m-zirconium dioxide, (C_O + Y_Zr) complex, charge 0, spin 1/2, on the O site with 3 Zr at a mean 2.09 Å, about C1 symmetry, nucleus: Zr with 7 O at 2.04 to 2.28 Å, 3.17 Å from the atom with the most spin
functional: DFT-HSE06
remark: the isotropic part is numerically unsure by about 3 MHz; the isotropic part lacks core polarization
isotropic hyperfine parameter a for zirconium-91: -16.2 MHz